First-principles data

Task: estimate the PBEsol+DMFT at 600 K with a fixed double counting result for NiCu [P6̄m2].
Answer: magnetic ions' share of the states at the poorer edge of the gap by DMFT, taken as 0 if there is no gap or a wide band sets it 0.00 %

Q: What does r2SCAN meta-GGA give for Lu2RuO6 [Pbca]?
A: The calculated least direct gap is 1.11 eV.

Task: estimate the HSE06 hybrid DFT result for chalcopyrite LiInTe₂.
Answer: calculated band gap 2.3 eV
When it is measured, the band gap is 1.46 eV (chalcopyrite).

Q: What does r2SCAN meta-GGA give for Fe₅ZnN₂ [Cmmm] (remark: the magnetic order is undecided)?
A: The largest atomic moment is 2.45 μB, the magnetisation is 1.59 T, the size of the spin polarisation at Fermi level is 41 % and the lead of parallel spins over the best other order is 2 meV per magnetic atom.